| Crystal | Symmetry | Case | Functional | Largest shift of a host atom [Å] |
|---|---|---|---|---|
| CaPdRuGe2 | I-4m2 | neutral Ge interstitial, 25-atom cell | r2SCAN | 0.561 |
| Ag3Ga9Sr | P-1 | neutral missing Ga atom (v_Ga) (5-fold site), 26 atoms/cell | PBEsol | 0.415 |
| Pd7Si2Y | I4/mmm | neutral H in an interstitial position (H_i), 30 atoms/cell | r2SCAN | 0.087 |
| BaOsBiO6 | P312 | neutral Bi interstitial, 27-atom cell | r2SCAN | 0.440 |
| SnTiV2 | P42/mmc | neutral antisite vanadium on the Ti sublattice, 32 atoms/cell | r2SCAN | 0.158 |
| Hf3Zr3MnSn2 | P31m | neutral Sn interstitial, 27-atom cell | r2SCAN | 0.806 |
| Pd3PtSi4Sr2 | C222 | neutral N in an interstitial position (N_i), 30 atoms/cell | r2SCAN | 0.582 |
| Ga6PSb5 | Pmm2 | neutral Sb interstitial, 24-atom cell | r2SCAN | 1.556 |
| ordered CdS0.25Se0.75 | Pm | neutral interstitial S (S_i), 32 atoms/cell | r2SCAN | 1.203 |
| LaZrNO2 | Pnma | neutral O interstitial, 40-atom cell | HSE06 | 0.560 |
| BaMgSr2 | C2/m | neutral C in an interstitial position (C_i), 32 atoms/cell | r2SCAN | 0.396 |
| MnPt7Ge2Bi2 | I4/mmm | neutral N interstitial, 24-atom cell | r2SCAN | 0.804 |
| Tl2PbZrS4 | C2/c | neutral H interstitial, 32-atom cell | r2SCAN | 0.323 |
| La4Pt3Au | Pmm2 | neutral Au interstitial, 32-atom cell | r2SCAN | 0.348 |
| AgMnPd14 | P4/mmm | neutral B in an interstitial position (B_i), 32 atoms/cell | r2SCAN | 0.090 |
| Ir3Ti4 | P63/m | neutral C in an interstitial position (C_i), 28 atoms/cell | r2SCAN | 0.052 |